Simulation summary

At the MACE-MPA-0 (machine-learned potential) level, PtRuNi2Si4 (Pm) (remark: without LO-TO splitting) shows a top zone-centre optical mode of 372 cm⁻¹.

According to DFT (PBE), Na2Li2OSe (R-3m, no. 166) (remark: doubtful; without LO-TO splitting) has a top zone-centre optical mode of 424 cm⁻¹.

According to DFT (PBE), Cd3SSeTe (P3m1, no. 156) (remark: without LO-TO splitting) has a top zone-centre optical mode of 251 cm⁻¹.

According to DFT (PBEsol), a sheet of NbS2 (niobium disulfide) (remark: without LO-TO splitting) has a top zone-centre optical mode of 389 cm⁻¹.

At the rigid-ion Morse (force field) level, SnGeSi2O8 (Cmmm, no. 65) (remark: without LO-TO splitting) shows a top zone-centre optical mode of 974 cm⁻¹.

At the r2SCAN meta-GGA level, ordered Ge0.375Si0.625 (Amm2, no. 38) (ε_biax = +1.5% in the (001) plane) (remark: without LO-TO splitting) shows a top zone-centre optical mode of 476 cm⁻¹.

At the PET-MAD-S 1.6 (machine-learned potential) level, Ge2Si9C (P3m1, no. 156) (remark: without LO-TO splitting) shows a top zone-centre optical mode of 730 cm⁻¹.

According to PET-MAD-S 1.6 (machine-learned potential), Ru3Ti (Immm, no. 71) (remark: without LO-TO splitting) has a top zone-centre optical mode of 278 cm⁻¹.

According to DFT (PBE), KNbO3 (Pm-3m) (-0.75% biaxial strain in the (110) plane) (remark: without LO-TO splitting) has a top zone-centre optical mode of 484 cm⁻¹. When unstrained KNbO3 (cubic, Pm-3m) is measured, the highest zone-centre phonon is 815 cm⁻¹ (1180 K, LO3 mode, IR reflectance).

According to DFT (PBEsol), Zr2GeSiS2 (P-4m2) (-1.6% biaxial strain in the (001) plane) (remark: without LO-TO splitting) has a top zone-centre optical mode of 348 cm⁻¹.

At the SevenNet-l3i5 (machine-learned potential) level, Ba3TaTi2O9 (P4/mmm, no. 123) (remark: without LO-TO splitting) shows a top zone-centre optical mode of 586 cm⁻¹.

According to DFT (PBEsol), Pt4GeSi3 (R3m) (remark: without LO-TO splitting) has a top zone-centre optical mode of 340 cm⁻¹.

At the revPBE+D3(BJ) level, TlAsI4 (Cmmm, no. 65) (remark: without LO-TO splitting) shows a top zone-centre optical mode of 179 cm⁻¹.

According to DFT (PBEsol), TaSbO5 (Pmma, no. 51) (remark: without LO-TO splitting) has a top zone-centre optical mode of 960 cm⁻¹.

At the SevenNet-0+D3(BJ) (machine-learned potential) level, anatase-type zirconia (remark: without LO-TO splitting) shows a top zone-centre optical mode of 598 cm⁻¹. As measured, ZrO2 (monoclinic, P21/c) has a highest zone-centre phonon of 757 cm⁻¹ (highest Raman-active mode, Raman spectroscopy).

At the r²SCAN+D3(BJ) level, HfSnS2Se2 (P3m1) (-1.5% uniaxial strain along [11-20]) (remark: without LO-TO splitting) shows a top zone-centre optical mode of 336 cm⁻¹.

At the rigid-ion Morse (force field) level, Sr3TiO5 (I4/mcm, no. 140) (remark: without LO-TO splitting) shows a top zone-centre optical mode of 833 cm⁻¹.

According to r2SCAN meta-GGA, a sheet of CdBr2 (cadmium bromide) (biaxial in-plane strain ε = +0.75%) (remark: without LO-TO splitting) has a top zone-centre optical mode of 177 cm⁻¹.

According to DFT (PBEsol), ScY2AlN4 (P-42m, no. 111) (remark: without LO-TO splitting) has a top zone-centre optical mode of 601 cm⁻¹.

According to DFT (PBE), CuPt-ordered InP0.5As0.5 (R3m, no. 160) (+0.5% [0001] uniaxial strain) (remark: without LO-TO splitting) has a top zone-centre optical mode of 289 cm⁻¹.

At the DFT-LDA level, VN (Fm-3m) (remark: without LO-TO splitting) shows a top zone-centre optical mode of 415 cm⁻¹.

According to DFT (PBEsol), Zn2SSe (P-4m2) (-1.5% uniaxial strain along [100], other dimensions held) (remark: without LO-TO splitting) has a top zone-centre optical mode of 293 cm⁻¹.

At the PET-OMat-S (machine-learned potential) level, SrIr2 (Fd-3m) (remark: without LO-TO splitting) shows a top zone-centre optical mode of 175 cm⁻¹.

At the DFT-LDA level, Zn4WO7 (F-43m) (remark: without LO-TO splitting) shows a top zone-centre optical mode of 814 cm⁻¹.